Simulation summary

HB3O5 [P21]; DFT (PBE); mass per unit volume: 2.99 g/cm3; cohesive energy of the solid: 6.12 eV/atom
La3MnP3Se [R3m]; DFT (r2SCAN); ΔE_f: -1.60 eV/atom